Computed values

When platinum carbide (P2_1/m, #11) is calculated with r2SCAN+rVV10, the E_form is 0.09 eV atom⁻¹.